When GeLi3NaO4 [#88] is calculated with r²SCAN, the Na-projected mean phonon frequency is 159 1/cm, the Li-projected mean phonon frequency is 434 1/cm, the Ge-projected mean phonon frequency is 298 1/cm and the O-projected mean phonon frequency is 429 1/cm.
When FeO4Os [#109] is calculated with r2SCAN+U, the Fe-projected mean phonon frequency is 233 1/cm, the Os-projected mean phonon frequency is 194 1/cm and the O-projected mean phonon frequency is 467 1/cm.